- CrSn3P4 in P2/c, no. 13: r2SCAN+rVV10 ρ 5.06 g/cc, E_hull (compound itself excluded from the hull) 180 meV/atom, E_coh 3.57 eV atom⁻¹, DOS at the Fermi level 0.28 per eV per atom
- NiSi2O5 in Pbam, no. 55: r2SCAN+U cell volume per atom 11.0 Å³/atom
- NiIr2O5 in Pnma: r2SCAN+U cell volume per atom 10.6 Å³/atom
- CoPtGa2O6 in Ibca: HSE06 net spin moment 0.00 μB per atom
- Na3BaCrW2ReO12 in P2/c, no. 13: r2SCAN+U net spin moment 0.00 μB per atom
- tetragonal MnCuAs in P4/nmm, (001) surface: r2SCAN+rVV10 vacuum work function 4.61 eV
- Ti4Mn6AlGe in Amm2: r²SCAN G-modulus 86 GPa, elastic modulus (E) 191 GPa
- CaCoCrWSe6 in P1, no. 1: r²SCAN (remark: the magnetic order is undecided) highest magnetic moment on any atom 2.97 Bohr magnetons, magnetisation μ0M 0.07 T, absolute value of the spin polarization at EF 40 %, FM stabilisation energy against the most favourable competing order -13 meV per magnetic atom